Simulation summary

* hydroxylated α-cristobalite SiO2(101) (single silanols, 4.9 OH/nm²), band of the torsion of OH bonded to Mo (the lower in wavenumber of 2 such; one mode per cell) at the reacting site after the step O-MoCl3(OH)* + H2O → O-MoCl2(OH)2* + HCl (earlier: MoCl5 binds at O-H and loses Cl as HCl, then H2O replaces the grafted group's Cl with OH, releasing HCl), 1.6 nm² supercell: r2SCAN+rVV10 (remark: such values missed their lab check in r2SCAN+rVV10; the product may have lower forms) harmonic wavenumber 495 cm-1, harmonic wavenumber with D in place of H 377 cm-1